Simulation summary

formula, space group, case, method, substitution energy [eV]
Ga3N2As, P63mc, "Mn_Ga center (next to 4 N), 1 of 24 replaced", r²SCAN+rVV10, -0.66